Q: What does ωB97X-D3(BJ) give for gaseous Ge(NMe2)3⁻ (singlet, anion of: tris(dimethylamido)germanium)?
A: The shortest distance from the central germanium atom to a ligand nitrogen atom is 1.942 Å, the longest center-to-ligand Ge–N distance is 1.954 Å, the smallest ∠(N–Ge–N) is 93 degrees and the maximum N–Ge–N valence angle is 105 degrees.